MnU6 (I4/mcm) / r²SCAN / mean Bader charge (U) 0.11 e / mean Bader charge (Mn) -0.66 e